DFT results

* epsilon-Al₈Fe₅: r2SCAN+DMFT at 600 K with a fixed double counting, paramagnetic charge gap of the paramagnetic DMFT solution 0.0 eV, maximum instantaneous local moment along a single axis (DMFT) 1.98 μB, DMFT persistent local moment 1.18 μB
* CoLi₄Ni₃O₁₆P₄ [Pm]: r2SCAN+U enthalpy of formation -2.3 eV/atom
* AsSe₂ [C2]: r2SCAN+rVV10 theoretical E_g (freestanding monolayer) 2.00 eV
* Au₂Ta [P6/mmm]: r²SCAN density ρ 18.61 g/cc, E_hull (compound itself excluded from the hull) 49 meV/atom, energy of cohesion 4.94 eV/atom, electronic density of states at the Fermi level N(E_F) 0.27 per eV per atom
* LaPtSb [F-43m]: r²SCAN density ρ 9.46 g/cc, E_hull (compound itself excluded from the hull) 43 meV/atom, energy of cohesion 5.35 eV/atom
* BiO₆Ru₂ [P-31m], j: 0.31, double counting: following, bands: pbesol, kelvin: 600: PBEsol+DMFT at 600 K with J = 0.31 eV, paramagnetic charge gap of the paramagnetic DMFT solution 0.0 eV, effective mass enhancement from dynamical mean-field theory 1.70, DMFT Sommerfeld coefficient C_el/T per formula unit 44.0 mJ/(mol K²), DMFT long-time local moment along one axis in the paramagnetic state, maximum over sites 0.70 μB, maximum instantaneous local moment along a single axis (DMFT) 1.69 μB
* CaLu₂O₄ [Pnma]: r²SCAN bulk elastic modulus 127 GPa
* Mn2GeO4 [Pbam], (111) surface: r2SCAN+U ionization potential (IP) 4.8 eV